According to r²SCAN-L, cubic Pd₃Zn (Pm3̄m) (-0.75% equibiaxial strain in (001)) has a density of states within about 0.2 eV of the Fermi level of 1.061 states/eV per atom, a mean Fermi velocity of 3.462 10⁵ m/s, an energy relative to the unstrained cell of -0.028 meV/atom and a mean in-plane stress, positive in tension of -0.642 GPa.